DFT results

Task: estimate the PBE result for O substituting for N (next to 3 Al and 1 In) in Sc2InAl3N6 in P31m (1 in 18).
Answer: total spin moment ms of the cell 0.925 μB and maximum local spin moment 0.412 μB

Task: estimate the HSE06 result for gamma-SnF2 in P41212.
Answer: computed Eg 4.17 eV